Formula & Space group & Functional & Result \\
\hline
tetragonal Zn2Ir2SrB & P4/mmm, tetragonal & r2SCAN meta-GGA & mean atoms-in-molecules (AIM) basin volume for Sr 17.8 Å³; mean atoms-in-molecules (AIM) basin volume for Ir 20.4 Å³; mean atoms-in-molecules (AIM) basin volume for Zn 16.3 Å³; mean atoms-in-molecules (AIM) basin volume for B 8.2 Å³ \\
orthorhombic GaPtSm & Pnma, orthorhombic & r2SCAN meta-GGA & ΔEf -1.17 eV per atom \\